GGA-PBEsol run on otherwise H-covered Si(110), band of the antisymmetric Si-Cl stretch of Cl bonded to Si (2 modes per cell) at the reacting site after the step SiHCl3(g) → SiCl3* + H* (at two bonded surface atoms (bare Si and bare Si)), 1.3 nm² cell (remark: the product may have lower forms) finished: harmonic freq. (intensity-weighted avg.) = 550 cm^-1
r2SCAN+rVV10 run on sphalerite-type ZnS(110) with a 2:1 mix of molecular and dissociated (SH + H) H2S, totaling one molecule per surface Zn, band of the Zn-S stretch of SH bonded to Zn (2 modes per cell), 1.2 nm² per periodic cell finished: harmonic freq. (intensity-weighted avg.) = 304 cm^-1, vibrational wavenumber in the harmonic approximation with hydrogen exchanged for deuterium = 299 cm^-1
r2SCAN+rVV10 run on α-cristobalite SiO2(101) with 4.9 single silanols per nm², gain peak (mostly the O-H stretch of weakly hydrogen-bonded OH bonded to Si; the lower in wavenumber of 2 such) in the infrared difference spectrum (after less before, reacting groups only, field normal to the surface, 20 cm-1 line width) of the step O-H* + HfBr4 → O-HfBr3* + HBr, 1.6 nm² cell (remark: such values missed their lab check in r2SCAN+rVV10; the product may have lower forms) finished: vibrational frequency in the harmonic approximation = 3628 cm^-1
GGA-PBEsol run on β-Si3N4(0001) with 6.0 NH2/nm² and 6.0 NH/nm², band of the wag of NH2 bonded to Hf and Si (mixed with the twist of NH2 bonded to Hf and Si; the higher in wavenumber of 2 such; one mode per cell) at the reacting site after the step N-HfCl3* + NH3 → N-HfCl2(NH2)* + HCl (earlier: HfCl4 binds at N-H and loses Cl as HCl), 1.5 nm² per periodic cell (remark: such values missed their lab check in r2SCAN+rVV10; the product may have lower forms) finished: vibrational frequency in the harmonic approximation = 979 cm^-1
GGA-PBEsol run on hydroxylated monoclinic HfO2(001), with 7.6 bridging OH per nm², band of the bend of OH bonded to two Hf (the highest in wavenumber of 5 such; one mode per cell) at the reacting site after the step O-H* + HfCl4 → O-HfCl3* + HCl, 1.1 nm² cell (remark: such values missed their lab check in r2SCAN+rVV10; the product may have lower forms) finished: vibrational frequency in the harmonic approximation = 1245 cm^-1
GGA-PBEsol run on hydroxylated α-Al2O3(0001) (15.3 bridging OH/nm²), band of the symmetric C-H stretch of CH3 bonded to O (3 modes per cell) at the reacting site after the step O-H* + Hf(OMe)4 → O-Hf(OMe)3* + MeOH, 1.4 nm² per periodic cell (remark: such values missed their lab check in r2SCAN+rVV10; the product may have lower forms) finished: harmonic freq. (intensity-weighted avg.) = 2879 cm^-1
GGA-PBEsol run on clean Si0.25Ge0.75(001)-2×1, band of the antisymmetric deformation of GeH3 bonded to Si (2 modes per cell) at the reacting site after the step GeH4(g) → GeH3* + H* (at the two atoms of one dimer (bare Si and bare Si)), 2.5 nm² cell (remark: the product may have lower forms) finished: harmonic freq. (intensity-weighted avg.) = 841 cm^-1
GGA-PBEsol run on H-saturated Ge(100)-2×1 (two H per dimer, one on each Ge), band of the antisymmetric C-H stretch of CH3 bonded to C (6 modes per cell) at the reacting site after the step Ge-H* + Hf(NEtMe)4 → Ge-Hf(NEtMe)3* + HNEtMe, 1.3 nm² per periodic cell (remark: the product may have lower forms) finished: harmonic freq. (intensity-weighted avg.) = 3031 cm^-1
PBEsol at r2SCAN's lattice run on 4H-SiC in P63mc, Si on C's site next to interstitial C, 4H polytype, charge 0, C1 symmetry, local vibrational mode: the highest of 3, mainly a stretch of C-C finished: vibrational frequency in the harmonic approximation = 1243 cm^-1